First-principles data

Crystal; Space group; System; Theory; Migration barrier (along [0 1 0]) [eV]
YF3; Pnma; Ti migration by the interstitial mechanism, orthorhombic, charge +4; HSE06; 1.40